Simulation summary

zinc-blende GeSi, point defect Hf(Si); r²SCAN with HSE06 band edges; unpaired electrons (charge +1): 1; unpaired electrons (charge 0): 0.00; unpaired electrons (charge -1): 1
α-hafnium oxide phosphate(201̄) (No. 12), O termination above O and P, from the bulk band edges; DFT-HSE06; electron affinity: 2.38 eV
InAu₂Sc(111) (No. 225), half a layer of In termination above Au; DFT-r2SCAN; work function: 4.48 eV
Cu₂Zn₀.₉₁₇Mg₀.₀₈₃SiSe₄ (No. 31), disordered solid solution; DFT-HSE06; theoretical band gap with spin-orbit coupling: 1.68 eV; theoretical gap bowing: 0.17 eV
SrGa4O7 (C2/c), (31-1) surface, ending in O over GaO; DFT-r2SCAN; filled surface states above valence top: 0.74 eV; empty surface states below conduction bottom: 0.13 eV; tensile surface stress averaged over directions: 0.0 N/m
Sn₀.₆₁₉Ti₀.₃₈₁O₂ (No. 136), disordered solid solution; DFT-r2SCAN; volume: 11.5 Å³/atom
β-zinc pyrophosphate, point defect Cu(Zn); DFT-HSE06; transition level above valence band (0/-1): 3.89 eV; transition level below conduction band (0/-1): 2.04 eV
zircon-type ZrSiO₄ (No. 141), interstitial Ta diffusion, +5 charge state; DFT-r2SCAN; migration barrier (along [0 0 1]): 1.77 eV; upper bound on the migration barrier (in all three dimensions): 2.62 eV
Al₃GaO₆(101̄4) (No. 148), 4 O termination above GaAl₃, from the bulk band edges; DFT-r2SCAN; ionization potential: 7.27 eV
Ba2InAlO5 (P63/mmc), (0001) surface, ending in half a plane of BaO over Al, from the bulk band edges; DFT-HSE06; ionization potential: 5.03 eV
tin monoxide(120) (No. 31), O termination above Sn, from the bulk band edges; r²SCAN+rVV10; electron affinity: 3.40 eV [expt.: SnO (P4/nmm): electron affinity 3.8 eV (printed film about 4 nm thick, UPS)]
SrNi2F6 (P-31m), (10-11) surface, ending in F over F and Ni, from the bulk band edges; r²SCAN+U; electron affinity: 2.46 eV